Computed values

GGA-PBEsol predicts that Ir<sub>3</sub>Si (Fm-3m) has an E<sub>f</sub> of 0.23 eV atom⁻¹. Measurements on Ir3Si (I4/mcm) find a formation enthalpy of -36.7 kcal/mol (298 K). LDA predicts that Mg<sub>5</sub>Se<sub>4</sub>SnTe<sub>2</sub> (P3m1) (remark: doubtful: it includes the strain energy of another functional's geometry) has an E<sub>f</sub> of -0.89 eV atom⁻¹. r²SCAN gives AlGa<sub>4</sub>Ir (I4/mcm) an E<sub>f</sub> of -0.35 eV atom⁻¹. OFR2 predicts that Co<sub>5</sub>Sb<sub>5</sub>V<sub>4</sub> (I-4) (remark: doubtful: it includes the strain energy of another functional's geometry) has an E<sub>f</sub> of -0.31 eV atom⁻¹. r²SCAN+rVV10 gives Al<sub>4</sub>CuMo<sub>2</sub>Ni (Amm2) an E<sub>f</sub> of -0.24 eV atom⁻¹. LDA predicts that LiNaO<sub>4</sub>PTl (I-4) (remark: doubtful: it includes the strain energy of another functional's geometry) has an E<sub>f</sub> of -2.19 eV atom⁻¹. SCAN+rVV10 predicts that Ag<sub>4</sub>InMg<sub>5</sub> (P4/mmm) has an E<sub>f</sub> of -0.27 eV atom⁻¹. SCAN predicts that GeHg<sub>2</sub>P<sub>4</sub>Si (I-4) (remark: doubtful: it includes the strain energy of another functional's geometry) has an E<sub>f</sub> of -0.05 eV atom⁻¹. LDA predicts that O<sub>2</sub>S<sub>3</sub>Sr<sub>2</sub>Y<sub>2</sub> (C2/m) (remark: doubtful: it includes the strain energy of another functional's geometry) has an E<sub>f</sub> of -2.92 eV atom⁻¹. HSE gives In<sub>2</sub>MgP<sub>2</sub> (P6<sub>3</sub>/mmc) (remark: doubtful: it includes the strain energy of another functional's geometry) an E<sub>f</sub> of -0.36 eV atom⁻¹. WC gives GeTiZr<sub>2</sub> (Cmcm) (remark: doubtful: it includes the strain energy of another functional's geometry) an E<sub>f</sub> of -0.41 eV atom⁻¹. SOGGA predicts that GeSe<sub>3</sub> (P2<sub>1</sub>/m) (remark: doubtful: it includes the strain energy of another functional's geometry) has an E<sub>f</sub> of -0.06 eV atom⁻¹. GGA-PBEsol gives As<sub>2</sub>GaIn (Cmmm) an E<sub>f</sub> of 0.15 eV atom⁻¹. GGA-PBEsol gives Ag8Sn (I4/mmm) an E<sub>f</sub> of -0.02 eV atom⁻¹. WC gives F<sub>6</sub>MoSr (Fm-3m) an E<sub>f</sub> of -3.09 eV atom⁻¹. HSE predicts that Co<sub>4</sub>GeLa<sub>2</sub>N<sub>2</sub>Si (Amm2) (spins ferromagnetic) (remark: doubtful: it includes the strain energy of another functional's geometry) has an E<sub>f</sub> of -0.56 eV atom⁻¹. r²SCAN+D3(BJ) predicts that S<sub>2</sub>Sm (P2<sub>1</sub>/c) (remark: doubtful: it includes the strain energy of another functional's geometry) has an E<sub>f</sub> of -1.99 eV atom⁻¹. PET-MAD-S 1.6 (machine-learned potential) gives CdMg<sub>2</sub>S<sub>4</sub>Sn (C2/m) an E<sub>f</sub> of -1.10 eV atom⁻¹. TM predicts that CdMg<sub>4</sub>S<sub>8</sub>Zn<sub>3</sub> (C2) (remark: doubtful: it includes the strain energy of another functional's geometry) has an E<sub>f</sub> of -1.09 eV atom⁻¹. GGA-PBEsol predicts that AgCaLaSe<sub>3</sub> (P2<sub>1</sub>/m) has an E<sub>f</sub> of -1.49 eV atom⁻¹. SevenNet-l3i5 (machine-learned potential) predicts that LuFe2CoC (P4/mmm) has an E<sub>f</sub> of -0.27 eV atom⁻¹. PET-OMat-S (machine-learned potential) predicts that CGaMnNb (P-6m2) has an E<sub>f</sub> of -0.32 eV atom⁻¹. GGA-PBEsol gives CN<sub>3</sub>Nb<sub>4</sub>Ru<sub>4</sub> (P-1) an E<sub>f</sub> of -0.61 eV atom⁻¹. rev-vdW-DF2 predicts that Bi<sub>7</sub>SbSe<sub>12</sub> (Pm) has an E<sub>f</sub> of -0.35 eV atom⁻¹. LDA predicts that Hg2Zn3STe4 (R3m) (remark: doubtful: it includes the strain energy of another functional's geometry) has an E<sub>f</sub> of -0.18 eV atom⁻¹. WC predicts that AlCoNbNi (P-43m) (remark: doubtful: it includes the strain energy of another functional's geometry) has an E<sub>f</sub> of -0.43 eV atom⁻¹. SevenNet-0 (machine-learned potential) predicts that BCr<sub>3</sub>P (Cmcm) (remark: doubtful: it relaxed to a cell whose proportions differ from the given one's by over 8%) has an E<sub>f</sub> of -0.43 eV atom⁻¹. LDA gives Mg<sub>4</sub>Se<sub>2</sub>SnTe<sub>3</sub> (R3m) (remark: doubtful: it includes the strain energy of another functional's geometry) an E<sub>f</sub> of -0.89 eV atom⁻¹. vdW-DF2 predicts that Ga<sub>7</sub>NP<sub>6</sub> (R3m) (remark: doubtful: it includes the strain energy of another functional's geometry) has an E<sub>f</sub> of -0.27 eV atom⁻¹. SOGGA gives Ba<sub>2</sub>Lu<sub>2</sub>O<sub>5</sub> (P4/mmm) an E<sub>f</sub> of -3.09 eV atom⁻¹. rMS-RPBEl gives NaTbTe<sub>2</sub> (R-3m) (remark: doubtful: the cells may be in different spin or electronic states, so their differences needn't come from the stated change) an E<sub>f</sub> of -1.34 eV atom⁻¹. r²SCAN-L predicts that Nb2Mn3Pd (P63/mmc) (remark: doubtful: it includes the strain energy of another functional's geometry) has an E<sub>f</sub> of -0.08 eV atom⁻¹.